First-principles data

1. clean TiN (100) facet, reaction benzaldehyde → C7H6O* (in which its C bonds to the surface's N), A = 1.16 nm² per cell: r2SCAN+rVV10 Bader charge of the reacting Ti atom at the transition state 1.96 e, Bader charge of the reacting N atom at the transition state -1.58 e, Bader charge of the reacting O atom at the transition state -1.24 e, Bader charge of the reacting C atom at the transition state 0.89 e
2. pristine C54-TiSi2(001), reaction MoO2Cl2 → MoOCl2* + O* at a full inhibitor layer of aniline (bound by aniline → C6H6N* + H*; 4.5 per nm²), A = 1.57 nm² per cell: r2SCAN+rVV10 (remark: the slab has a lower form) Bader charge of the reacting Ti atom at the transition state 1.64 e, Bader charge of the reacting Mo atom at the transition state 1.97 e, Bader charge of the reacting O atom at the transition state -1.49 e
3. amorphous TiO2 with 4.1 OH per nm², reaction [C6H6N]* + MoO2Cl2 → Cl* + [C6H6N]MoO2Cl at a full inhibitor layer of aniline (bound by aniline + OH* → C6H6N* + H2O; 2.7 per nm²), 1.46 nm² cell: r2SCAN+rVV10 (remark: an unconfirmed saddle; one patch of a glass that a learned potential made) Bader charge of the reacting Ti atom at the transition state 2.24 e, Bader charge of the reacting N atom at the transition state -1.28 e, Bader charge of the reacting Mo atom at the transition state 2.55 e, Bader charge of the reacting Cl atom at the transition state -0.56 e